{"formula": "α-cristobalite SiO2(101) with 4.9 single silanols per nm²", "case": "etch step (*NH)(*O)2SiF + HF(g) + H2O(g) → (*O)2SiF2···*NH2 + H2O(g) (HF adding across the Si-N back bond, with H2O as the proton's relay; NH in place of one of the site's O neighbours), 1.63 nm² cell", "xc": "transition-state theory on r2SCAN+rVV10", "remark": "this method missed its lab check on barriers", "log10 k_ads→TS (s⁻¹) at 25 °C, adsorbed state as reactant": -3.1, "log10 k_ads→TS (s⁻¹) at 250 °C, adsorbed state as reactant": 3.1, "log10 k_ads→TS (s⁻¹) at 600 °C, adsorbed state as reactant": 6.4}
{"formula": "amorphous InGaZnO4 of low density (5.53 g/cm³)", "case": "Ga atom (bonded to 4 O; 3.85 Å from the defect) (the lower in coupling of 2 such) at interstitial H (charge -1; as a hydroxyl; nearest metals Ga at 2.4 Å, Ga at 2.5 Å, Zn at 2.5 Å, Zn at 2.7 Å and In at 2.9 Å)", "xc": "r2SCAN meta-GGA", "remark": "such values missed their lab check; a learned potential made the glass; metals trap two of the electrons, and in HSE06 such forms are almost never as stable as charge +1; includes a lasting rearrangement of the glass", "⁷¹Ga quadrupole coupling constant (C_Q) [MHz]": 12.4, "quadrupolar asymmetry": 0.19}